DFT results

Measurements on W3Fe3N (Fd-3m) find a saturation moment per atom of 0.326 μB (eta-6 carbide type, polycrystal, 5 K, SQUID magnetometry). Calculations on eta-W₃Fe₃N with r2SCAN meta-GGA yield a largest atomic moment of 2.58 μB, a magnetisation of 1.02 T, a size of the spin polarisation at Fermi level of 23 % and a lead of parallel spins over the best other order of 105 meV per magnetic atom.
Experiment gives BP (F-43m) a formation enthalpy of -27.6 kcal/mol (cubic, 298 K). With HSE06 hybrid DFT, we obtain for zinc-blende boron monophosphide (F4̄3m, No. 216) an energy of formation of -0.49 eV per atom.
With HSE06 hybrid DFT, we obtain for Rb₂SiAs₂ (Ibam, No. 72) a theoretical least direct gap of 2.06 eV.
With r2SCAN meta-GGA, we obtain for La₃NiSi₃ (Imm2, No. 44) a density of 5.63 g/cm³, an energy above competing phases of 27 meV/atom, a cohesive energy of 5.12 eV/atom and a states at Fermi level of 0.63 per eV per atom.
With r2SCAN+rVV10, we obtain for In₂SbTe (P4/mmm, No. 123) a theoretical band gap of 0.00 eV.
Calculations on In₂ZrSe₃ (P2₁/m, No. 11) with HSE06 hybrid DFT yield a theoretical least direct gap of 0.49 eV.
With r2SCAN meta-GGA, we obtain for the (10-17) surface of Mg2GaSbO6 (R3) (remark: may be polar) a surface energy of 1.61 J/m².
Calculations on Ag₃PTe₄ (Pmn2₁, No. 31) with r2SCAN+rVV10 yield a volume of 29.7 Å³ per atom.